Computed values

Y2Ir3Ga (R-3m) by hybrid DFT (HSE06) → density of states within about 0.4 eV of the Fermi energy 0.428 states/eV per atom
RhB (P63/mmc) by PET-OMat-S (machine-learned potential) → atomic volume 10 Å³/atom